hexagonal ScAu2 in P6/mmm, at 3 GPa by GGA-PBEsol (remark: without LO-TO splitting) → highest-frequency Γ mode without LO–TO splitting 172 cm^-1
KLiBi2O6 in R32, on the lattice of KLiNb2O6 by HSE06@PBE → calculated band gap Eg 1.43 eV
InGaPAs in P3m1 by GGA-PBE → V/N 25.1 Å3/atom
orthorhombic Hf3AlN in Cmcm, +2.25% biaxial strain in the (001) plane, other dimensions held by GGA-PBE → average nearest-neighbour interatomic distance 2.402 Å, shortest N–neighbor distance in the first coordination shell 2.274 Å, distance from nitrogen to the furthest atom in its first coordination sphere 2.280 Å
orthorhombic Ti2TaVSe8 in Cmm2 by GGA-PBEsol → V/N 21.6 Å3/atom
orthorhombic CsRbAu2O4 in Amm2 by MACE-MPA-0+D3(BJ) (machine-learned potential) (remark: doubtful: it relaxed to a cell whose proportions differ from the given one's by over 8%) → V/N 23.1 Å3/atom
rhombohedral Sc3InYN5 in R3m by SevenNet-0 (machine-learned potential) → elastic constant C44 82.82 GPa, isotropic Poisson ratio (VRH) 0.286, polycrystalline longitudinal sound velocity 7.344 km s⁻¹, speed of sound (shear waves, polycrystal) 4.021 km s⁻¹, ΘD (elastic) 576.5 K
Cs4BiTaCl12 in R-3m, -1% biaxial strain in the (0001) plane by GGA-PBE → calculated minimum vertical band gap 1.170 eV